DFT results

Task: estimate the hybrid DFT (HSE06) result for SrCaSn₂Te₂S₂ (#10) (remark: doubtful: the cell and its end members may not have kept one structure).
Answer: enthalpy of mixing ΔH_mix from the P2/m end members SrCaSn₂Te₄ and SrCaSn₂S₄ 115.4 meV/atom